Calculated properties

| Formula | Symmetry | Case | Functional | Remark | Result |
|---|---|---|---|---|---|
| TiSi2 | Fddd | C54 structure, axes b < a < c, in tension along [100], other stresses relaxed | GGA-PBEsol | - | true tensile stress at 1% strain 3.21 GPa; true tensile stress at 2.5% strain 7.56 GPa; true tensile stress at 5% strain 13.6 GPa; true tensile stress at 7.5% strain 18.2 GPa; true tensile stress at 10% strain 21.7 GPa; true tensile stress at 12.5% strain 23.9 GPa |
| SiO2 | P3_121 | alpha-quartz form, [2-1-10] tensile test, cell otherwise relaxed | GGA-PBEsol | - | true tensile stress at 30% strain 38.6 GPa; true tensile stress at 32.5% strain 41.8 GPa |
| Si | Fd-3m | ordered substitutional alloy with Be occupying 1/16 of the Si sites, neutral Si15Be supercell, space group F-43m, uniaxial tension along [111], all other stress components relaxed | r²SCAN | - | true tensile stress at 15% strain 19.1 GPa; true tensile stress at 17.5% strain 21.0 GPa; true tensile stress at 20% strain 21.9 GPa; true tensile stress at 22.5% strain 21.7 GPa; true tensile stress at 25% strain 21.1 GPa |
| Al | Fm-3m | [100] tensile test at a constant confining pressure of 8 GPa, other stresses relaxed, stress and strain measured from the hydrostatically compressed state | RPBE | past the first instability in r2SCAN | true tensile stress at 32.5% strain 19.1 GPa; true tensile stress at 35% strain 19.4 GPa; true tensile stress at 37.5% strain 19.6 GPa; true tensile stress at 40% strain 19.7 GPa; true tensile stress at 42.5% strain 19.6 GPa; true tensile stress at 45% strain 19.5 GPa |
| HfO2 | P2_1/c | baddeleyite-type, a < b < c setting, β = 100°, fully relaxed uniaxial tension in the [100] direction | r²SCAN | - | true tensile stress at 11.2% strain 27.7 GPa; true tensile stress at 11.6% strain 27.7 GPa |
| Ir | Fm-3m | tensile loading in the [211] direction, uniaxial stress state | r²SCAN | - | true tensile stress at 1% strain 5.91 GPa; true tensile stress at 2.5% strain 13.9 GPa; true tensile stress at 5% strain 25.1 GPa |
| MoSi2 | I4/mmm | C11b-type, [100] tensile test with a constant 2 GPa hydrostatic tensile preload, lateral and shear stresses relaxed, stress and strain zeroed at the preload | RPBE | - | true tensile stress at 1% strain 3.33 GPa; true tensile stress at 2.5% strain 8.03 GPa; true tensile stress at 5% strain 15.1 GPa; true tensile stress at 7.5% strain 21.1 GPa; true tensile stress at 10% strain 26.3 GPa; true tensile stress at 12.5% strain 30.5 GPa |
| Ga2O3 | C2/m | β-Ga2O3 structure, b < c < a, β = 104°, uniaxial tensile stress along [101] | r²SCAN | - | true tensile stress at 10.9% strain 12.6 GPa; true tensile stress at 11.7% strain 12.3 GPa; true tensile stress at 12.5% strain 11.7 GPa |
| Ru | P6_3/mmc | under uniaxial strain perpendicular to (11-20), in-plane lattice parameters fixed | r²SCAN | past the first instability in r2SCAN | true tensile stress at 12% strain 40.9 GPa; true tensile stress at 15% strain 43.9 GPa; true tensile stress at 18% strain 45.0 GPa; true tensile stress at 21% strain 44.7 GPa; true tensile stress at 24% strain 43.3 GPa |
| AlN | P63mc | wurtzite structure, under a constant hydrostatic tension of 2 GPa, in tension along [0001], other stresses relaxed, stress and strain counted from the hydrostatic state | r²SCAN | - | true tensile stress at 15% strain 40.2 GPa; true tensile stress at 16.2% strain 40.0 GPa; true tensile stress at 17.5% strain 38.8 GPa |
| TiN | Fm-3m | tensile loading in the [221] direction, uniaxial stress state | RPBE | past the first instability in r2SCAN | true tensile stress at 15% strain 44.1 GPa; true tensile stress at 17.5% strain 46.9 GPa; true tensile stress at 20% strain 48.7 GPa; true tensile stress at 22.5% strain 50.3 GPa; true tensile stress at 25% strain 51.1 GPa; true tensile stress at 27.5% strain 51.7 GPa |
| W | Im-3m | tensile loading in the [100] direction, uniaxial stress state | r²SCAN | - | true tensile stress at 1% strain 4.49 GPa; true tensile stress at 2.5% strain 10.6 GPa; true tensile stress at 5% strain 19.0 GPa; true tensile stress at 7.5% strain 25.6 GPa; true tensile stress at 10% strain 29.9 GPa; true tensile stress at 12.5% strain 31.3 GPa |
| GaN | P6_3mc | ordered substitutional alloy with Sc occupying 1/6 of the Ga sites, wurtzite phase, neutral Ga5ScN6 cell with P31m symmetry, under uniaxial tensile stress in the [0001] direction | GGA-PBEsol | - | true tensile stress at 14.3% strain 29.3 GPa; true tensile stress at 15% strain 29.3 GPa; true tensile stress at 15.6% strain 29.0 GPa; true tensile stress at 16.2% strain 27.4 GPa; true tensile stress at 17.5% strain 4.38 GPa |
| CoSi2 | Fm-3m | fluorite-type structure, under a constant hydrostatic pressure of 8 GPa, in tension along [111], other stresses relaxed, stress and strain counted from the hydrostatic state | RPBE | past the first instability in r2SCAN | true tensile stress at 25% strain 33.6 GPa; true tensile stress at 27.5% strain 35.2 GPa; true tensile stress at 30% strain 35.8 GPa; true tensile stress at 32.5% strain 35.5 GPa; true tensile stress at 35% strain 34.1 GPa |
| AuAl2 | Fm-3m | fluorite lattice, pulled along [100], free to deform laterally and in shear | RPBE | past the first instability in r2SCAN | true tensile stress at 32.5% strain 15.6 GPa; true tensile stress at 35% strain 15.7 GPa; true tensile stress at 37.5% strain 15.6 GPa; true tensile stress at 40% strain 15.4 GPa; true tensile stress at 42.5% strain 14.9 GPa |
| SiC | P63mc | 4H polytype, in uniaxial strain normal to (0001), lateral lattice held | RPBE | - | true tensile stress at 1.2% strain 6.05 GPa; true tensile stress at 3% strain 14.4 GPa; true tensile stress at 6% strain 26.4 GPa; true tensile stress at 9% strain 35.5 GPa; true tensile stress at 12% strain 41.2 GPa; true tensile stress at 15% strain 42.7 GPa |
| C | P6_3/mmc | graphitic phase, under uniaxial tensile stress along [0001] | r2SCAN+rVV10 | - | true tensile stress at 15% strain 2.33 GPa; true tensile stress at 17.5% strain 2.31 GPa; true tensile stress at 20% strain 2.24 GPa; true tensile stress at 22.5% strain 2.13 GPa |
| RuSi | Pm-3m | tensile loading in the [100] direction, uniaxial stress state | r²SCAN | - | true tensile stress at 1% strain 4.64 GPa; true tensile stress at 2.5% strain 11.0 GPa; true tensile stress at 5% strain 20.5 GPa; true tensile stress at 7.5% strain 26.7 GPa |
| TaC | Fm-3m | tensile loading in the [100] direction, uniaxial stress state | GGA-PBEsol | past the first instability in r2SCAN | true tensile stress at 7.5% strain 37.0 GPa; true tensile stress at 10% strain 42.3 GPa; true tensile stress at 12.5% strain 45.1 GPa; true tensile stress at 15% strain 45.7 GPa; true tensile stress at 17.5% strain 45.3 GPa; true tensile stress at 20% strain 44.1 GPa |
| GaAs | F-43m | ordered substitutional alloy with Sc occupying 1/8 of the Ga sites, neutral Ga7ScAs8 supercell, space group F-43m, uniaxial tension along [111], all other stress components relaxed | RPBE | - | true tensile stress at 1% strain 0.87 GPa; true tensile stress at 2.5% strain 2.14 GPa; true tensile stress at 5% strain 4.12 GPa; true tensile stress at 7.5% strain 5.84 GPa; true tensile stress at 10% strain 7.17 GPa; true tensile stress at 12.5% strain 7.83 GPa |
| WSi2 | I4/mmm | C11b, tension ∥ [110], all other σij = 0 | RPBE | - | true tensile stress at 1% strain 4.20 GPa; true tensile stress at 2.5% strain 9.97 GPa; true tensile stress at 5% strain 18.1 GPa; true tensile stress at 7.5% strain 24.5 GPa; true tensile stress at 10% strain 29.5 GPa |
| Rh | Fm-3m | tensile loading in the [210] direction, uniaxial stress state | GGA-PBEsol | - | true tensile stress at 1% strain 4.00 GPa; true tensile stress at 2.5% strain 9.43 GPa; true tensile stress at 5% strain 16.9 GPa; true tensile stress at 7.5% strain 22.0 GPa; true tensile stress at 8.8% strain 23.4 GPa; true tensile stress at 10% strain 24.1 GPa |
| LiTaO3 | R3c | LiNbO3-type phase, stretched in the [10-11] direction under uniaxial stress conditions | RPBE | the structure may change to another form before the highest stress | true tensile stress at 7.5% strain 7.20 GPa; true tensile stress at 8.8% strain 7.27 GPa; true tensile stress at 10% strain 7.62 GPa; true tensile stress at 12.5% strain 8.64 GPa |
| BaTiO3 | P4mm | tetragonal perovskite structure, in tension along [001], other stresses relaxed | RPBE | in r2SCAN the structure is unstable, or nearly so, even before it's strained | true tensile stress at 40% strain 12.0 GPa; true tensile stress at 42.5% strain 11.7 GPa; true tensile stress at 45% strain 11.2 GPa |
| TaN | P-6m2 | WC-type phase, preloaded to 2 GPa in hydrostatic tension, then stretched along [2-1-10], other stresses kept at their preload values, stress and strain measured from the preloaded state | RPBE | - | true tensile stress at 30% strain 55.2 GPa |